tetragonal (P42/nmc) HfO2 with Gd on 12.5% of the cation sites, Si on 6.25% of the cation sites and compensating vacancies on 3.12% of the O sites, stress-free, one quasi-random Hf26Gd4Si2O62 cell
functional: r2SCAN meta-GGA
remark: not checked against measurements; the tetragonal cell is distorted, and is tetragonal only on average
shortest lattice parameter of the pseudocubic cell: 5.119 Å
bpc (apc ≤ bpc ≤ cpc): 5.122 Å
largest pseudocubic lattice parameter: 5.170 Å